Computed values

At the DFT (r2SCAN) level, Ag2PdCl6 (space group C2/m) shows a cell volume per atom of 24.1 Å^3/atom.

At the DFT (r2SCAN) level, zinc thioaluminate (ZnAl2S4) (space group Fd-3m) shows a net magnetic moment μ of 0.00 Bohr magnetons per atom.